Computed values

formula, case, functional, remark, "lg of the substrate-to-substrate uptake rate ratio, Cu(111) divided by SiOCH, T = 150 °C", "lg of the substrate-to-substrate uptake rate ratio, Cu(111) divided by SiOCH, T = 250 °C"
"bare Cu(111) vs. methylated a-SiO2 as a SiOCH model (2.8 nm⁻² Si-CH3, 1.4 nm⁻² OH)", "initial uptake of RuO4 after the inhibitor butanethiol (100 Pa; a layer with a one-molecule gap in each cell wherever it stays), precursor at 10 Pa", transition-state theory on r²SCAN+rVV10 (no better than guessing on published processes), "this method missed its lab check on sticking probabilities; first steps on ideal surfaces, not a film's selectivity; one patch of a glass that a learned potential made; the slab may have a lower form; this approach missed its lab check on selectivity; uptake on Cu(111) may be too high; uptake on SiOCH may be too low", 13.2, 11.5